Calculations on Sc on Zn's site in MgZn7Se8 in F-43m (an ordered alloy, on the 4b site with 4 Se neighbours at a mean 2.47 Å) with r²SCAN with HSE06 band edges + a polaron self-interaction correction (remark: less sure for a partly filled d or f shell; the host's gap may be too narrow; this method missed its lab check) yield a transition level above valence band (+1/0) of 2.30 eV and a transition level below conduction band (+1/0) of 0.19 eV.
With r²SCAN molecular dynamics, we obtain for one impact of a neutral 5 eV H atom on rearranged form of amorphous Si3N4 with F and NH (incident along the normal, aimed at a point 0.1 Å from the highest Si atom, on a line that passes 0.69 Å from F 0.6 Å above the top and 0.10 Å from Si 0.8 Å below the top, slab at 0 K, depths below the host's highest atom, negative above it) (remark: the total energy wasn't well conserved; one trajectory, not a mean; a learned potential made the glass) a gain in potential energy (at 54.1 fs) of 1.04 eV and a gain in potential energy (at 94.8 fs) of 0.79 eV.
Calculations on Mo in solid solution in platinum dialuminide in Fm3̄m (rich limits set by the pure elements or spontaneous vacancies, ignoring other compounds) with optB86b-vdW on r²SCAN geometries (remark: the same calculation in r2SCAN missed its lab check) yield an equilibrium activation energy of diffusion by Al vacancies, from its most stable site (Pt-rich) of 2.38 eV and an equilibrium activation energy of diffusion by Al vacancies, from its most stable site (Al-rich) of 4.45 eV.
Calculations on an α-In2Se3-type monolayer of Ga2Se2Te (Se-Ga-Te-Ga-Se from the bottom) (in a form with sixfold metals and the middle anion centred (AbCaB), on its own relaxed lattice) with LDA (remark: not checked against measurements; rough, as the gap is nearly or fully closed; the gap closes away from the polar form, so it's sensitive to the k-mesh; the polar form is unstable) yield an energy relative to the polar form of -10.53 meV per 5-atom cell.
Calculations on intermediate 3 for the HF₂⁻-mediated scission of the Zr–O bond in Zr(OH)₃–OZr(OH)₃ (model cluster for ZrO₂) in water (no further explicit waters, etchant at 1 mol/L, a path on which the metal first binds the new group; at this point: with the bond whole and a new group other than water on the metal) with ωB97M-V/SMD//B3LYP-D4 yield a Zr-O Wiberg bond order (bond to the leaving group) of 0.46, an intrinsic atomic orbital charge on the central Zr of 1.85 e and an intrinsic atomic orbital charge on the leaving O of -0.84 e.
Calculations on one impact of a neutral 25 eV Cl atom on Si(100)-(2×1), with one Br on each dimer atom (incident along the normal, aimed at a point 0.1 Å from the highest Si atom, on a line that passes 0.77 Å from Br 2.1 Å above the top and 0.10 Å from Si at the top, slab at 0 K) with r²SCAN molecular dynamics (remark: not checked against measurements; one trajectory, not a mean) yield a kinetic energy of the reflected Cl of 3.14 eV, a share of its energy that the reflected Cl keeps of 12.5 %, an exit angle of the reflected Cl (from the normal) of 42 degrees and a scattering angle of the reflected Cl (from its incident direction) of 138 degrees.
Calculations on the aluminum–fluorine complex (Al_Si–Fᵢ) in quartz (silicon dioxide) in P3₂21 (charge -1, C1 symmetry) with HSE06 at r²SCAN's lattice yield a mean distance from Al to 3 O neighbours (for the defect's Al) of 1.709 Å and a bond length F-Si (at the defect) of 1.749 Å.
Calculations on an ordered monolayer of the phosphonic acid C7H9O3P (R-PO(OH)2 → RPO3H* + ½ H2, R = benzyl) on bare Pt(111) (3.75 molecules per nm², 1 per cell) with optB88-vdW on rev-vdW-DF2 geometries (remark: not checked against measurements; noisy by about 0.05 eV) yield a work function of the uncoated surface of 6.00 eV.
With optB86b-vdW on r²SCAN geometries, we obtain for rhodium diffusing by the vacancy mechanism in niobium mononitride in P6̄m2 (on N's site, paired with a vacancy of N) (remark: not checked against measurements; an upper bound; activation energies built on it missed their lab check) a migration barrier (within the (001) plane) of 3.20 eV, a upper bound on the migration barrier (in all three dimensions) of 4.20 eV and a top of the highest hop in which the guest moves (above the lowest guest-vacancy pair) of 0.69 eV.
Calculations on an O atom (bonded to 3 Ga; 2.80 Å from the defect) at an O vacancy holding two H (charge 0; as two H on metals; the missing O was bonded to 3 Ga; nearest metals Ga at 1.8 Å, Ga at 2.1 Å, Ga at 2.2 Å, Ga at 3.1 Å and Zn at 3.4 Å) in a-Ga-Zn-O (cation ratio Ga:Zn = 5:1) with r²SCAN (remark: such values missed their lab check; a learned potential made the glass) yield a quadrupole coupling C_Q of ¹⁷O of 4.68 MHz and a field-gradient asymmetry η of 0.69.
With r²SCAN+rVV10, we obtain for the reaction 1/2 H2(g) → H(surface) on initially bare Ru(10-10), after adsorbing 13.1 H per nm² (0.92 nm² cell) (remark: this method missed its lab check; r2SCAN+rVV10's magnetism here may be an artefact) a mean reaction energy (from zero up to this coverage) of -0.61 eV and a mean reaction energy (from 8.7 per nm² up to this coverage) of -0.53 eV.
Calculations on a Ga atom (bonded to 4 O; 3.51 Å from the defect) at an O vacancy (charge 0; the missing O was bonded to 2 Ga and 1 Zn; nearest metals Zn at 1.5 Å, Ga at 1.8 Å, Ga at 2.1 Å, Zn at 3.1 Å and Zn at 3.3 Å) in amorphous In-Ga-Zn-O (In:Ga:Zn = 1:1:2) with HSE06 on r²SCAN geometries (remark: such values missed their lab check; a learned potential made the glass; includes a lasting rearrangement of the glass) yield a quadrupole coupling C_Q of ⁷¹Ga of -22.5 MHz.